Simulation summary

We ran HISS on KClF2 in R-3m (remark: doubtful: the cell's symmetry or starting geometry may have kept it from a lower structure) and found that its calculated energy gap is 6.4 eV.
We ran DFT-HSE06 on ordered Cd0.875Hg0.125Se in P3m1, trigonal (fixed Cd7HgS8 cell) and found that its calculated energy gap is 1.4 eV.
When Al2STe2 in Imm2, orthorhombic (fixed Ga2STe2 cell) is calculated with PBEsol+SOC, the calculated energy gap is 2.1 eV.
When TaTi2SiC4 in P3m1 (-2.4% uniaxial strain along [0001], other dimensions held) is calculated with DFT-PBEsol, the calculated energy gap is 0.0 eV.
When Ga3AlAs3Sb in R3m, rhombohedral is calculated with DFT-HSE06, the calculated energy gap is 0.6 eV.
We ran DD-RSH-CAM on ordered Cd0.6Hg0.4Te in I-4m2, tetragonal and found that its calculated energy gap is 0.9 eV.
We ran r2SCAN+rVV10 on AlNbO4 (aluminum niobate) in P2/c, monoclinic ((100) plane strained biaxially by +2%) and found that its calculated energy gap is 3.5 eV.
We ran DFT-HSE06 on BaZn in P4/mmm, tetragonal (fixed BaMg cell) and found that its calculated energy gap is 0.0 eV.
When ordered In0.25Al0.75N in Amm2, orthorhombic is calculated with DFT-HSE06, the calculated energy gap is 3.2 eV.
We ran DFT-PBEsol on Sn2SiC in P3m1, trigonal ([0001] axis strained uniaxially by +2%) and found that its calculated energy gap is 0.0 eV.
We ran AM05 on orthorhombic tridymite (silica) in C2221, orthorhombic ((100) plane strained biaxially by -2%) and found that its calculated energy gap is 5.9 eV. Measurements on unstrained SiO2 (amorphous, fused silica) find a band gap of 9.0 eV (298 K).
We ran r2SCAN+D3(BJ) on Bi8Te9S3 in Pm and found that its calculated energy gap is 0.9 eV.
When Ca3Pd6SnPb2 in Immm, orthorhombic is calculated with DFT (LDA), the calculated energy gap is 0.0 eV.
When ZnAgCl3 in P-31m is calculated with GW (G0W0@r2SCAN), the calculated energy gap is 4.5 eV.
When RbRhTe2 in R-3m is calculated with PBEsol0, the calculated energy gap is 1.6 eV.
When Na2HgTe2 in I4/mmm, tetragonal is calculated with GW (G0W0@PBEsol), the calculated energy gap is 2.1 eV.